Calculated properties

1. copper (Fm$\bar{3}$m, cubic), interstitial oxygen atom, under 1 bar each of H2O and H2, if no compound forms: RPBE on rescaled r2SCAN geometries (remark: the same calculation in r2SCAN missed its lab check on heats of solution) common logarithm of the equilibrium O-to-host atom ratio in solid solution at 100 °C -37.8, common logarithm of the equilibrium O-to-host atom ratio in solid solution at 400 °C -21.8, common logarithm of the equilibrium O-to-host atom ratio in solid solution at 800 °C -14.3
2. bare molybdenum(110), HfCl4 adsorbed on a full inhibitor layer of aniline (bound by aniline → C6H6N* + ½ H2; 2.6 per nm²), less one molecule per cell,, 1.54 nm² cell: optB88-vdW//r2SCAN+rVV10 (remark: not checked against measurements) molecular ΔE$_{ads}$ (negative for binding) -2.57 eV
3. gas-phase dissociative ionization e⁻ + BMe3(NH3) → BMe2(NH3)⁺ + CH3 + 2 e⁻: r2SCAN-D4//ωB97X-D3(BJ) (remark: not checked against measurements) thermochemical onset at 0 K 8.45 eV
4. a-InGaZnO$_4$ obtained at a quenching rate of 3 K ps⁻¹, Zn atom (neighbours O at 1.92, 1.99 and 2.14 Å; H at 1.66 Å; nearest metal Ga at 2.94 Å; 1.66 Å from the defect) at an O vacancy holding two H (charge 0; as two H on metals; the missing O was bonded to 3 In and 1 Zn; nearest metals Zn at 1.9 Å, In at 2.2 Å, In at 2.2 Å, In at 2.3 Å and Ga at 3.1 Å): DFT (r2SCAN) (remark: not checked against measurements; a learned potential made the glass; with the core hole its sign may differ) Zn 1s BE shift (initial state only) vs. mean Zn BE of the defect-free film 0.50 eV, ΔE$_B$(Zn 1s, initial state) with respect to the same site in the defect-free cell 0.48 eV
5. rutile TiO2 with 2 Sc for Ti and 1 O vacancy in 8 formula units, lowest arrangement found, (001) film at +2% biaxial strain, space group Imm2: r2SCAN+rVV10 (remark: not checked against measurements) effective coordination number of Sc 5.9, greatest distance of any Sc atom from its ideal site 0.12 Å, greatest distance of any O atom from its ideal site 0.15 Å
6. an isolated pair of neutral S and Au atoms, lowest electronic state found, relative to the separate atoms: scalar-relativistic CCSD(T) (remark: not checked against measurements) interaction energy at a separation of 0.45 Å 2456.9 eV, interaction energy at a separation of 0.5 Å 1778.0 eV, interaction energy at a separation of 0.6 Å 994.8 eV, interaction energy at a separation of 0.7 Å 592.5 eV, interaction energy at a separation of 0.8 Å 359.1 eV, interaction energy at a separation of 0.9 Å 218.4 eV
7. the reaction Rh(acac)(CO)2* → Rh(acac)(CO)* + CO* on Rh(111) precovered with 10.2 Si per nm², 1.57 nm² cell, acac: acetylacetonate: harmonic transition-state theory on optB88-vdW//rev-vdW-DF2 (remark: the same calculation in rev-vdW-DF2 missed its lab check on clean surfaces' barriers; may be too fast, as any rise to the separated fragments isn't counted) log10(k$_f$/s⁻¹) at 200 °C 4.9, log10(k$_f$/s⁻¹) at 300 °C 6.3, log10(k$_f$/s⁻¹) at 400 °C 7.4, log10 of the fraction of gas-phase collisions with the surface that lead to reaction at 300 °C 0.0
8. gas-phase reaction Zr(NMe2)4 + H2O → Zr(NMe2)3(OH) + HNMe2: transition-state theory on ωB97M-V//PBE0-D3(BJ) (remark: not checked against measurements; the reactants first form a complex; the barrier from the reactants' complex may be much higher) lg(k′/s⁻¹) at 200 °C and 100 Pa coreactant partial pressure, pseudo-first-order 5.0, lg(k′/s⁻¹) at 300 °C and 100 Pa coreactant partial pressure, pseudo-first-order 4.5, lg(k′/s⁻¹) at 400 °C and 100 Pa coreactant partial pressure, pseudo-first-order 4.2
9. freestanding ZrO$_2$ membrane with (111) faces and 5 cation layers, derived from the polar oIII polymorph (Pca2_1), polar axis c, with 1 H2O taken up on each face per 46 Å² cell: one-shot HSE06 on r2SCAN+rVV10 orbitals and geometries (remark: this method missed its lab check; it may have no barrier to the lower form; sensitive to the arrangement of H; only metastable; the k-mesh can miss a band edge) ionization energy (IE) from the bulk VBM at the face with positive polarization charge 7.20 eV, ionisation energy I from bulk E$_v$ at the surface with negative bound charge 8.75 eV
10. rutile SnO2 (P42/mnm), C on O's site, charge +4, C relaxed off the site, like an interstitial beside a vacancy: hybrid DFT (HSE06) (remark: rough, as a distortion around the defect is nearly unstable) C–O bond-stretching force constant k (3 closest O among the neighbours of C and of its original site) 32.9 eV/Å², C–O stretching force constant for the 4th nearest O among the neighbors of C and of its initial site -1.0 eV/Å², longitudinal spring constant between carbon and its nearest tin atom among the neighbors of its relaxed and initial positions 3.5 eV/Å², C–Sn stretching force constant for the 2nd nearest Sn atom among the neighbors of C and of its initial site 2.8 eV/Å², stretching constant k(C–Sn) for the 3rd nearest Sn among atoms neighboring C or its starting site 0.1 eV/Å²
11. W(110)-(2×1)-O (0.5 ML, threefold hollow sites), reaction SiMe3(NMe2) → C5H14NSi* + H* (by C-H scission, on the surface's metal atoms; SiMe3(NMe2) = (dimethylamino)trimethylsilane), 1.13 nm² cell, gas at 10 Pa: transition-state theory on optB88-vdW//r2SCAN+rVV10 (remark: r2SCAN+rVV10 missed its lab check on sticking probabilities; a lower path may exist; assumes that the H is carried off) log10 of the site-normalized net reaction rate in s⁻¹ at 150 °C, with competing channels neglected 4.4, log10 of the site-normalized net reaction rate in s⁻¹ at 250 °C, with competing channels neglected 4.3, log10 of the site-normalized net reaction rate in s⁻¹ at 350 °C, with competing channels neglected 3.9, log10 of the site-normalized net reaction rate in s⁻¹ at 450 °C, with competing channels neglected 3.5
12. Pd3Bi2S2 (I213), r2SCAN structure: HSE06 + Boltzmann transport with a constant mean free path (remark: the same calculation in r2SCAN missed its lab check) apparent Hall density at T = 295 K based on the magnitude of the average R$_H$ 1.37 ×10²² cm⁻³, Hall mobility per nm of mean free path at 295 K 1.54 cm2/V·s
13. polar o-Hf$_{0.5}$Zr$_{0.5}$O$_2$ with 12.5% of the cations replaced by Gd and 3.12% of the O sites left vacant as compensation, (111) film at 0% biaxial strain, one quasi-random Hf14Zr14Gd4O62 cell, single domain, axis 1 the long one and 3 along the polarization as counted from fluorite: DFT (r2SCAN) (remark: not checked against measurements) piezoelectric strain coefficient d$_{33}$,f of a clamped thin film, normal to the film plane -0.70 pm/V
14. low quartz (silica), niobium substitutional on silicon, charge 0, spin 1/2, about C2 symmetry, nucleus: Nb with 4 O at 1.89 to 1.90 Å, part of the defect and with the most spin: r2SCAN on HSE06 geometries (remark: not checked against measurements) ⁹³Nb quadrupolar coupling constant (C$_Q$) -41.8 MHz
15. disilicon dinitride oxide (Cmc2$_1$, orthorhombic), pair made of a nitrogen-on-oxygen antisite defect and an interstitial hydrogen atom, charge +1, spin 1/2, about Cs symmetry, nucleus: O with 2 Si at 1.61 to 1.63 Å, 4.97 Å from the atom with the most spin, mean of 2 alike: r2SCAN on HSE06 geometries ¹⁷O C$_Q$ -4.97 MHz, Voronoi atomic spin population ρ 0.008 electrons
16. oxygen vacancy (V_O) in amorphous indium zinc oxide with In:Zn = 1:3, 153-atom sample no. 5, Fermi level at the conduction band minimum, against ½O2: hybrid DFT (HSE06) (remark: a learned potential made the glass; not checked against measurements) formation energy of the most stable site plus percolation barrier for migration, charge +2 3.29 eV
17. bare Ru(0001), ordered monolayer of the phosphonic acid C4H11O3P (R-PO(OH)2 → RPO3* + H2, R = butyl): r2SCAN+rVV10 on rev-vdW-DF2 geometries (remark: this kind of calculation missed its lab check) packing density with the lowest energy per molecule among 3.17, 3.97 and 4.54 3.97 molecules/nm²
18. amorphous 3:1:2 indium-gallium-zinc oxide, O atom (bonded to 1 In and 2 Zn; 3.12 Å from the defect) at an O vacancy holding one H (charge -1; as H on metal; the missing O was bonded to 1 In, 1 Ga and 2 Zn; nearest metals Zn at 1.9 Å, Ga at 1.9 Å, Zn at 2.4 Å, In at 3.2 Å and Ga at 3.4 Å): DFT (r2SCAN) (remark: such values missed their lab check; a learned potential made the glass; it may ionize in a larger cell; metals trap two of the electrons, and in HSE06 such forms are almost never as stable as charge +1) ¹⁷O quadrupole coupling constant (C_Q) 4.78 MHz, quadrupolar asymmetry parameter η$_Q$ 0.79
19. reaction of adsorbed AlI with adsorbed H to give adsorbed Al and adsorbed HI on the Al/Sc-terminated (111) surface of Al$_3$Sc: harmonic transition-state theory on RPBE//rev-vdW-DF2 (remark: only an estimate, as no saddle converged) log10 of the forward rate constant in s⁻¹ at 200 °C, per site at unit coverages -9.1, log10 of the forward rate constant in s⁻¹ at 300 °C, per site at unit coverages -5.3, log10 of the forward rate constant in s⁻¹ at 400 °C, per site at unit coverages -2.6, 300 °C reverse rate constant per site at unit coverages, log10(k/s⁻¹) 9.2
20. bare W(110) versus amorphous Si$_3$N$_4$ with surface densities of 4.3 nm⁻² NH$_2$ and 4.3 nm⁻² NH, initial uptake of bis(tert-butylimido)bis(dimethylamido)molybdenum after the inhibitor butanal (100 Pa; a full layer wherever it stays), precursor at 10 Pa: transition-state theory on r2SCAN+rVV10 (no better than guessing on published processes) (remark: this method missed its lab check on sticking probabilities; first steps on ideal surfaces, not a film's selectivity; one patch of a glass that a learned potential made; the slab has a lower form; this approach missed its lab check on selectivity; uptake on W(110) is rough) log10 of the W(110)/Si$_3$N$_4$ uptake rate ratio at 150 °C -39.3, log10 of the W(110)/Si$_3$N$_4$ uptake rate ratio at 250 °C -32.1, log10 of the W(110)/Si$_3$N$_4$ uptake rate ratio at 350 °C -28.1
21. non-crystalline In-Ga oxide of metal composition In:Ga = 1:1, O atom (bonded to 4 In; 2.25 Å from the defect) at an O vacancy (charge +2; the missing O was bonded to 2 In and 1 Ga; nearest metals In at 2.1 Å, In at 2.4 Å, Ga at 2.6 Å, Ga at 3.6 Å and In at 3.7 Å): DFT (r2SCAN) (remark: such values missed their lab check; a learned potential made the glass; includes a lasting rearrangement of the glass) ¹⁷O quadrupole coupling constant (C_Q) 2.08 MHz, quadrupolar asymmetry parameter η$_Q$ 0.36
22. magnesium oxide, nitrogen substitutional on oxygen: G₀W₀@r2SCAN + r2SCAN relaxation energies (remark: the host's gap may be too narrow; not converged with the cell's size; not checked against measurements) acceptor ionization energy (-1/0) 3.23 eV
23. gaseous RuH2(PF3)2, name: dihydridobis(trifluorophosphine)ruthenium: ωB97X-D3(BJ) zero-point energy E$_{ZP}$ 1.018 eV
24. SiH(SiH$_3$)$_2$-H + ClO⁻ reaction (aqueous Si-H oxidation, cluster model of Si), 3 further explicit waters, etchant at 1 mol/L, multistep oxidation: PBE0-D3(BJ)/SMD//B3LYP-D4 (remark: this method missed its lab check) effective activation Gibbs energy at 25 °C (maximum rise above the lowest preceding minimum, reactants included) 79.1 kJ/mol, log10 of the reaction rate per bond in 1/s from the Eyring equation at 25 °C with 1 M etchant -1.1
25. HCO* ⟶ CO* + H* at the Si-terminated (011) facet of RhSi (MnP structure type, lattice constants b < a < c): optB88-vdW//rev-vdW-DF2 (remark: the same calculation in rev-vdW-DF2 missed its lab check) reaction barrier measured from the adsorbed reactant 0.79 eV
26. baddeleyite-type hafnium oxide, nickel substitutional on hafnium, charge +2, spin 1, about C1 symmetry, nucleus: Hf with 7 O at 2.01 to 2.28 Å, 4.04 Å from the atom with the most spin: DD-PBE0 on HSE06 geometries (remark: hardly checked against measurements for such a metal; a lower, rearranged state exists; the isotropic part lacks core polarization) ¹⁷⁷Hf Fermi contact hyperfine interaction -10.0 MHz, dipolar ¹⁷⁷Hf hyperfine coupling constant T (A∥ = a$_{iso}$ + 2T) 0.31 MHz
27. the reaction Al(CH3CH(CH2)CH3)(EtCp)* → Al(CH3CH(CH2)CH3)* + (EtCp)* on Al/Ni-terminated NiAl(110): r2SCAN+rVV10//rev-vdW-DF2 (remark: the same calculation in rev-vdW-DF2 missed its lab check) reaction barrier measured from the adsorbed reactant 0.25 eV
28. 4H-silicon carbide (P6$_3$mc, hexagonal), erbium substitutional on silicon, 4H polytype, quasi-cubic (k) Si site, charge -1, no free-carrier scattering, 1e20 defects/cm³, 300 K, relaxation-time approximation: PBEsol (partly with r2SCAN force constants) + T-matrix and Boltzmann transport (remark: the same calculation in r2SCAN missed its lab check on dopants that give free carriers; the defect's scattering is probably a little low; from a small supercell, whose images affect the defect strongly) frequency below which phonons contribute 50% of κ$_L$ 5.8 THz, phonon mean free path ℓ at which the normalised accumulated κ is 50% 83 nm
29. amorphous 2:1:2 indium-gallium-zinc oxide, O atom (bonded to 2 In and 2 Zn at 1.96 to 2.17 Å), defect-free, quenched sample 1: LAK on r2SCAN geometries (remark: such values missed their lab check; a learned potential made the glass) ¹⁷O quadrupole coupling constant (C_Q) 1.78 MHz
30. magnesium-doped anatase TiO$_2$ (16 f.u. cell, 1 Ti → Mg, 1 additional Mg inserted interstitially), lowest arrangement found, stress-free: HSE06 on r2SCAN+rVV10 geometries (remark: the same calculation in r2SCAN+rVV10 missed its lab check; the rutile cell can't hold a distortion that may lower it; these methods wrongly put other TiO2 phases below rutile) ΔE vs. rutile -67.7 meV per formula unit
31. amorphous 2:2:1 indium-gallium-zinc oxide, O atom (of a hydroxyl; neighbours In at 2.22 Å (which has 5 O), In at 2.28 Å (6 O), In at 2.42 Å (5 O); H at 0.973 Å; 0.97 Å from the defect) at interstitial H (charge +1; as a hydroxyl; nearest metals In at 2.6 Å, In at 2.8 Å, In at 2.9 Å, In at 3.0 Å and Ga at 3.1 Å): LAK on r2SCAN geometries (remark: such values missed their lab check; a learned potential made the glass) ¹⁷O quadrupole coupling constant (C_Q) -5.95 MHz, quadrupolar asymmetry parameter η$_Q$ 0.46
32. otherwise H-terminated Si(001)-2×1, band of the antisymmetric deformation of GeH3 bonded to Ge (4 modes per cell) at the reacting site after the step Ge2H6(g) → GeH3* + GeH3* (at the two atoms of one dimer (bare Ge and bare Ge)), 2.4 nm² cell: DFT (PBEsol) (remark: not checked against measurements; the product may have lower forms; rough, from few k-points) in-plane IR intensity per cell (x + y) 220 km/mol